First-principles data

1. amorphous InGaZnO4, O atom (bonded to 2 Ga and 1 Zn; 3.20 Å from the defect) at interstitial H (charge -1; as a hydroxyl; nearest metals Zn at 2.5 Å, Zn at 2.5 Å, Ga at 2.7 Å, In at 2.9 Å and Ga at 3.0 Å): r2SCAN (remark: such values missed their lab check; a learned potential made the glass; it may ionize in a larger cell; metals trap two of the electrons, and in HSE06 such forms are almost never as stable as charge +1) nuclear quadrupole coupling constant C_Q of ¹⁷O 5.04 MHz, asymmetry parameter η of the electric field gradient tensor 0.36